## K2TiN2 (P-3m1, no. 164), biaxial ε∥ = -2.4%, (0001) plane
HSE06 hybrid DFT results
DOS within ~0.2 eV of EF: 0.384 states/eV per atom
ΔE vs. the undeformed cell: 13.71 meV/atom
mean in-plane stress (negative in compression): -5.042 GPa

## Au3BiSe4 (I-42m, no. 121)
r2SCAN+D3(BJ) results
DOS within ~0.2 eV of EF: 0.577 states/eV per atom